Ba₄PdZn₃ (Pmm2, orthorhombic), indium-for-zinc substitution (In_Zn) (site 3 of 3), sublattice concentration 1/12 by AM05 => density of states within about 0.4 eV of the Fermi level 0.750 states/eV per atom
CdHgAsBr (Pmma, orthorhombic), 2D slab, 1L by rVV10 => electron affinity 4.57 eV
Y₃ScAl₄(110) slab (P4/mmm, tetragonal), thickness t = 9.9 Å by r2SCAN+D3(BJ)-ATM => surface energy 1.29 J/m2
RuAgO₄ (C2/c, monoclinic) by HSE => density of states within about 0.4 eV of the Fermi level 0.255 states/eV per atom
Ge3Te4 (R-3m), sheet, 1 layer by rVV10 => formation energy 0.01 eV/atom
anti-PbCl2-type Rb₂Te(001) slab, thickness t = 10.9 Å by r²SCAN => electron affinity 1.15 eV; vs experimental value: Rb2Te (phase not stated): electron affinity = 0.5 eV
InN, lithium-for-indium substitution (Li_In), sublattice concentration 1/18 by r2SCAN+D3(BJ)-ATM (remark: doubtful: the moment doesn't fit the electron count, so bands are partly filled on this k-mesh) => net spin moment of the cell 1.778 μB, largest spin moment on one atom 0.282 μB
Nb₂Pd₉Bi (P4/mmm, tetragonal), neutral missing palladium atom (v_Pd) (site 4 of 4), supercell of 24 atoms by vdW-DF3-opt2 => density of states within about 0.4 eV of the Fermi level 0.746 states/eV per atom
NbW₃S₃Se₅ (P3m1, trigonal), chlorine-for-sulfur substitution (Cl_S) (site 1 of 3), sublattice concentration 1/9 by rSCAN (remark: doubtful: it includes the strain energy of another functional's geometry) => substitution energy 1.06 eV
SrFeO₂Cl(010) slab (C2/m, monoclinic), thickness t = 7.8 Å by HSE12s (remark: not the ground state) => ionization energy 6.13 eV
CsCl-type PdIn, tantalum-for-indium substitution (Ta_In), sublattice concentration 1/16 by r²SCAN => density of states within about 0.4 eV of the Fermi level 0.404 states/eV per atom
HfPd2P2 (P-3m1) by PBEsol+DMFT => largest lasting moment of a d shell in the paramagnet 0.042 μB, largest instantaneous moment of a d shell 0.802 μB, mass enhancement of the quasiparticles 1.027
ordered Ta₀.₂Nb₁.₈C (P3m1, trigonal), boron-for-carbon substitution (B_C) (site 2 of 5), 6.67% B doping by GGA-PBEsol => density of states within about 0.4 eV of the Fermi level 0.524 states/eV per atom
BaCaRh2Ge2 (P4mm), neutral Rh-on-Ge antisite (site 1 of 2), 24-atom cell, from the pure elements by r2SCAN+SOC (remark: doubtful: it includes the strain energy of another functional's geometry) => formation energy 1.91 eV
Sc₄HfRu(110) slab (P4/mmm, tetragonal), thickness t = 6.8 Å by HSE (remark: doubtful: it includes the strain energy of another functional's geometry) => surface energy 1.59 J/m2
ordered In₀.₂₅Ga₀.₇₅(100) slab (I4/mmm, tetragonal), thickness t = 10.2 Å by DFT-LDA => work function 4.35 eV
ordered Hf₄.₅Zr₆.₅TaN₁₂ (P3, trigonal), large pair separation by r²SCAN => shortest distance between the two Ta atoms 6.305 Å
ScNiAlO₄ (Imma, orthorhombic), neutral missing oxygen atom (v_O) (2-fold site), supercell of 28 atoms by DD-PBE0 (remark: not the ground state) => calculated widest gap near the Fermi level 1.724 eV, calculated gap between filled and empty levels 1.724 eV, net spin moment of the cell 8 μB, largest spin moment on one atom 1.706 μB
Ca₇ZnRu₂O₁₂ (R32, rhombohedral) by r²SCAN => calculated band gap 0.00 eV
Mg2Au9 (C2/m), (001) surface, 6.2 Å film by r²SCAN => calculated band gap 0.00 eV
BaSrMn2O5 (P4/mmm), Ni substituting for Mn, 1 in 8 by r²SCAN (remark: not the ground state) => lattice constant a 3.896 Å, lattice constant c 7.765 Å, mean distance from the doped site to its 5 nearest neighbours 2.023 Å, change in volume per atom -1.151 %
Au₄In₃Sb₃(112̄0) slab (P3m1, trigonal), thickness t = 9.1 Å by GGA-PBEsol => density of states within about 0.2 eV of the Fermi level 0.402 states/eV per atom
SrPd₂Sb(010) slab (Pnma, orthorhombic), thickness t = 10.6 Å by GGA-PBEsol => density of states within about 0.2 eV of the Fermi level 0.341 states/eV per atom
ordered Mg₀.₅Zn₀.₅Se (Cm, monoclinic) by HSE => formation energy -1.13 eV/atom
Sc₃RuGa₃Ge₂ (P31m, trigonal), lutetium-for-scandium substitution (Lu_Sc), sublattice concentration 1/9 by OFR2 (remark: doubtful: it includes the strain energy of another functional's geometry) => substitution energy 0.02 eV
Ca2Pt3PdAl4 (P-4m2), neutral Al-on-Pd antisite, 40-atom cell by r²SCAN => mean outward shift of the defect site's first shell of neighbours 0.101 Å, largest shift of a host atom 0.119 Å
Nb₃In (P4/mmm, tetragonal), neutral niobium antisite on the indium site (Nb_In), in the niobium-rich limit, using a cell of 32 atoms by SOGGA (remark: doubtful: it includes the strain energy of another functional's geometry) => formation energy 0.51 eV
RbNa2TaSe4 (I-42m), (100) surface, 7.5 Å film by r2SCAN+D3(BJ) => surface energy 0.30 J/m2
Ni5Ge3 (P63/mcm), neutral Ni vacancy (5-fold site), 32-atom cell, Ni-rich by HSE (remark: doubtful: it includes the strain energy of another functional's geometry) => formation energy 0.65 eV
Ti₃CrAl₂C₂ (P3m1, trigonal), scandium-for-titanium substitution (Sc_Ti) (site 3 of 3), sublattice concentration 1/12 by r²SCAN => density of states within about 0.4 eV of the Fermi level 0.474 states/eV per atom
WPt₁₄Pd (P4/mmm, tetragonal), nickel-for-platinum substitution (Ni_Pt) (site 1 of 5), sublattice concentration 1/28 by HSE => density of states within about 0.4 eV of the Fermi level 0.731 states/eV per atom, spin polarisation near the Fermi level -17.31 %, largest spin moment on one atom 1.563 μB
ordered Hf₀.₅Ti₀.₅PtSe₄, 2D slab by HISS => calculated widest gap near the Fermi level 1.620 eV, calculated gap between filled and empty levels 1.620 eV